Simulation summary

DFT (r2SCAN) predicts that the (100) face of Sn3CuK (I4mm) has a work function of 3.65 eV.